Computed values

Mg3MnO4 (space group I4/mmm), (100)-oriented surface, 8.5 Å slab; HSE06 (remark: not the ground state); average nearest-neighbor distance: 2.098 angstrom; film thickness measured between the outermost atomic centers: 6.526 angstrom; shortest interatomic distance: 2.070 angstrom